Calculated properties

r2SCAN meta-GGA gives a (100)-oriented surface of SrCu2Si2 [No. 139] (6.2 Å film) a mean nearest-neighbour (NN) spacing of 2.526 Å, a slab thickness between the outermost nuclei of 4.363 Å and a shortest interatomic distance of 2.346 Å.

GGA-PBEsol gives the (010) surface of Ge3SiC4 [Cm] (9.8 Å film) a mean nearest-neighbour (NN) spacing of 1.746 Å, a slab thickness between the outermost nuclei of 9.100 Å and a shortest interatomic distance of 1.403 Å.

r2SCAN meta-GGA gives the (110) surface of Au3Cu2 [I4/mmm] (8.0 Å film) a mean nearest-neighbour (NN) spacing of 2.640 Å, a slab thickness between the outermost nuclei of 6.109 Å and a shortest interatomic distance of 2.624 Å.

GGA-PBEsol gives a (110)-oriented surface of LiMgPdSn-type CrFeCoGe (8.0 Å film) (remark: doubtful) a mean nearest-neighbour (NN) spacing of 2.344 Å, a slab thickness between the outermost nuclei of 6.236 Å and a shortest interatomic distance of 2.223 Å.

GGA-PBEsol gives a (010)-oriented surface of Ba2GeO2Te2 [No. 11] (15.9 Å film) a mean nearest-neighbour (NN) spacing of 2.243 Å, a slab thickness between the outermost nuclei of 14.29 Å and a shortest interatomic distance of 1.784 Å.

HSE06 hybrid DFT gives the (010) surface of SrCaHgAs2 [Cmc21] (17.0 Å film) a mean nearest-neighbour (NN) spacing of 2.835 Å, a slab thickness between the outermost nuclei of 14.91 Å and a shortest interatomic distance of 2.630 Å.

HSE06 hybrid DFT gives a (110)-oriented surface of Sr2V2O7 [No. 12] (5.9 Å film) a mean nearest-neighbour (NN) spacing of 1.814 Å, a slab thickness between the outermost nuclei of 4.449 Å and a shortest interatomic distance of 1.659 Å.

GGA-PBEsol gives a (101)-oriented film of Fe2Co4CGe2 (about 12 Å thick ({111} on the underlying cubic axes), with Pt for the outermost Co) a mean nearest-neighbour (NN) spacing of 2.013 Å, a distance between the outermost atomic planes of 11.27 Å and a minimum distance d_min from a substitution site to any atom in the rest of the slab of 2.049 Å.

r2SCAN meta-GGA gives the (101) surface of Ca2ScPd3 [P4/mmm] (9.6 Å film) a mean nearest-neighbour (NN) spacing of 2.775 Å, a slab thickness between the outermost nuclei of 8.488 Å and a shortest interatomic distance of 2.606 Å.

r2SCAN meta-GGA gives a (100)-oriented surface of LaPtGe3 [No. 107] (6.7 Å film) a mean nearest-neighbour (NN) spacing of 2.601 Å, a slab thickness between the outermost nuclei of 4.807 Å and a shortest interatomic distance of 2.383 Å.

GGA-PBEsol predicts that a (110)-oriented surface of Hf5Fe4Al [No. 123] (8.8 Å film) has a mean nearest-neighbour (NN) spacing of 2.602 Å, a slab thickness between the outermost nuclei of 6.805 Å and a shortest interatomic distance of 2.468 Å.

GGA-PBEsol gives a (001) film of Hf2PtAu (about 13 Å thick (on the ordered crystal's own axes), with Ti for the outermost Hf) a mean nearest-neighbour (NN) spacing of 2.692 Å, a distance between the outermost atomic planes of 10.87 Å and a minimum distance d_min from a substitution site to any atom in the rest of the slab of 2.561 Å.

GGA-PBEsol gives the (10-10) surface of FeIrGa [P-62m] (10.3 Å film) a mean nearest-neighbour (NN) spacing of 2.528 Å, a slab thickness between the outermost nuclei of 8.833 Å and a shortest interatomic distance of 2.430 Å.

r2SCAN meta-GGA predicts that a (001)-oriented surface of Mg3Pd3Ga2 [No. 63] (6.5 Å film) has a mean nearest-neighbour (NN) spacing of 2.563 Å, a slab thickness between the outermost nuclei of 4.792 Å and a shortest interatomic distance of 2.497 Å.

GGA-PBEsol predicts that a (001)-oriented film of AlSn4 (about 13 Å thick, with Ge for the outermost Sn) has a mean nearest-neighbour (NN) spacing of 2.755 Å, a distance between the outermost atomic planes of 10.82 Å and a minimum distance d_min from a substitution site to any atom in the rest of the slab of 2.590 Å.

r2SCAN meta-GGA predicts that a (110)-oriented surface of CaAuBi [No. 216] (9.7 Å film) has a mean nearest-neighbour (NN) spacing of 2.908 Å, a slab thickness between the outermost nuclei of 7.674 Å and a shortest interatomic distance of 2.820 Å.

GGA-PBEsol predicts that the (001) surface of Au5In2 [C2/c] (15.0 Å film) has a mean nearest-neighbour (NN) spacing of 2.794 Å, a slab thickness between the outermost nuclei of 13.75 Å and a shortest interatomic distance of 2.732 Å.

HSE06 hybrid DFT gives a (10-10)-oriented surface of Ga2AlAs3 [No. 157] (18.0 Å film) a mean nearest-neighbour (NN) spacing of 2.443 Å, a slab thickness between the outermost nuclei of 16.44 Å and a shortest interatomic distance of 2.403 Å.

r2SCAN meta-GGA predicts that a (110)-oriented surface of Ca3LaGe2 [No. 26] (4.2 Å film) has a mean nearest-neighbour (NN) spacing of 2.948 Å, a slab thickness between the outermost nuclei of 3.235 Å and a shortest interatomic distance of 2.877 Å.

r2SCAN meta-GGA gives a (110)-oriented surface of CaScZnGa [No. 216] (4.9 Å film) a mean nearest-neighbour (NN) spacing of 2.785 Å, a slab thickness between the outermost nuclei of 3.646 Å and a shortest interatomic distance of 2.600 Å.

r2SCAN meta-GGA gives a (110)-oriented surface of HfZrBi [No. 107] (7.9 Å film) a mean nearest-neighbour (NN) spacing of 3.039 Å, a slab thickness between the outermost nuclei of 6.006 Å and a shortest interatomic distance of 2.981 Å.

HSE06 hybrid DFT gives a (010)-oriented surface of MgCu2SiSe3Te [No. 8] (8.2 Å film) a mean nearest-neighbour (NN) spacing of 2.357 Å, a slab thickness between the outermost nuclei of 8.244 Å and a shortest interatomic distance of 2.210 Å.

GGA-PBEsol predicts that a (100)-oriented film of In8Se (about 11 Å thick, with Fe for the outermost In) has a mean nearest-neighbour (NN) spacing of 2.651 Å, a distance between the outermost atomic planes of 8.621 Å and a minimum distance d_min from a substitution site to any atom in the rest of the slab of 2.414 Å.

r2SCAN meta-GGA gives the (100) surface of Sc5GeTe5 [C2/m] (12.1 Å film) a mean nearest-neighbour (NN) spacing of 2.782 Å, a slab thickness between the outermost nuclei of 10.69 Å and a shortest interatomic distance of 2.611 Å.

r2SCAN meta-GGA gives a (001)-oriented surface of Pt2Cu [No. 139] (22.3 Å film) a mean nearest-neighbour (NN) spacing of 2.632 Å, a slab thickness between the outermost nuclei of 20.39 Å and a shortest interatomic distance of 2.615 Å.

r2SCAN meta-GGA gives a (001)-oriented surface of NbV2Ga2 [No. 12] (4.8 Å film) a mean nearest-neighbour (NN) spacing of 2.611 Å, a slab thickness between the outermost nuclei of 3.652 Å and a shortest interatomic distance of 2.604 Å.

r2SCAN meta-GGA predicts that a (110)-oriented surface of ScPdNiGa [No. 216] (10.9 Å film) has a mean nearest-neighbour (NN) spacing of 2.589 Å, a slab thickness between the outermost nuclei of 8.970 Å and a shortest interatomic distance of 2.493 Å.

r2SCAN meta-GGA predicts that a (010)-oriented surface of NbW4Mo2 [No. 42] (8.9 Å film) has a mean nearest-neighbour (NN) spacing of 2.691 Å, a slab thickness between the outermost nuclei of 6.901 Å and a shortest interatomic distance of 2.660 Å.

GGA-PBEsol predicts that a (100)-oriented film of CaIrP (about 8 Å thick (on the ordered crystal's own axes), with Ba for the outermost Ca) has a mean nearest-neighbour (NN) spacing of 2.483 Å, a distance between the outermost atomic planes of 7.207 Å and a minimum distance d_min from a substitution site to any atom in the rest of the slab of 2.926 Å.

GGA-PBEsol gives a (10-10) film of Ni2InGa2 (about 11 Å thick (on the ordered crystal's own axes), with Pb for the outermost Ga) a mean nearest-neighbour (NN) spacing of 2.417 Å, a distance between the outermost atomic planes of 10.76 Å and a minimum distance d_min from a substitution site to any atom in the rest of the slab of 2.464 Å.

r2SCAN meta-GGA predicts that the (010) surface of AgCuAl [P21/m] (4.4 Å film) has a mean nearest-neighbour (NN) spacing of 2.613 Å, a slab thickness between the outermost nuclei of 2.539 Å and a shortest interatomic distance of 2.525 Å.

r2SCAN meta-GGA predicts that the (10-11) surface of Sc2Ag2C [R-3m] (11.2 Å film) has a mean nearest-neighbour (NN) spacing of 2.456 Å, a slab thickness between the outermost nuclei of 9.915 Å and a shortest interatomic distance of 2.177 Å.